First-principles data

When Sn2Si3C5 in P3m1 is calculated with optB88-vdW, the volume is 12.8 Å³/atom.